{"formula": "Zr3TiMo2N6", "sg": "C2/m", "xc": "DFT-PBEsol", "elastic Debye temperature [K]": 669.8}
{"formula": "orthorhombic Ga5NPAs3", "sg": "Imm2", "xc": "MACE-MPA-0+D3(BJ) (machine-learned potential)", "elastic Debye temperature [K]": 310.3}
{"formula": "orthorhombic CdPb3SSeTe2", "sg": "Fmmm", "xc": "PET-OMAD-S (machine-learned potential)", "elastic Debye temperature [K]": 171.7}
{"formula": "monoclinic Ta-Ni compound TaNi5", "sg": "C2/m", "xc": "DFT-PBEsol", "elastic Debye temperature [K]": 428.0}
{"formula": "rhombohedral Mg3ZnIn4As4Se4", "sg": "R3m", "xc": "PET-OMat-S (machine-learned potential)", "elastic Debye temperature [K]": 238.8}
{"formula": "monoclinic chromium manganese oxide Cr3MnO8", "sg": "Cm", "xc": "DFT-r2SCAN", "elastic Debye temperature [K]": 624.1}
{"formula": "Au3SnSb2", "sg": "Fmmm", "xc": "DFT-PBEsol", "elastic Debye temperature [K]": 162.7}
{"formula": "CoCuInSb", "sg": "Pmn21", "xc": "PET-OMat-S (machine-learned potential)", "elastic Debye temperature [K]": 270.9}
{"formula": "Nb2Co2SiGe", "sg": "P-4m2", "xc": "DFT-PBEsol", "elastic Debye temperature [K]": 515.0}
{"formula": "orthorhombic Nb-V-W compound NbV2W9", "sg": "Immm", "xc": "DFT-PBEsol", "elastic Debye temperature [K]": 373.9}
{"formula": "monoclinic Li4Ba2SrCaBi4", "sg": "C2/m", "xc": "DFT-HSE06", "elastic Debye temperature [K]": 212.4}
{"formula": "monoclinic MgGaAlSe2S2", "sg": "C2", "xc": "PET-MAD-S 1.6 (machine-learned potential)", "elastic Debye temperature [K]": 300.6}